compound, symmetry, method, V/N [Å3/atom]
Be4SeS3, I-42m, HSE06 hybrid DFT, 15